ordered Mg0.5Cd0.5TaCu4 in No. 115; PET-OMAD-S (machine-learned potential); energy of mixing from MgTaCu4 and CdTaCu4 in the F-43m structure: -2.385 meV/atom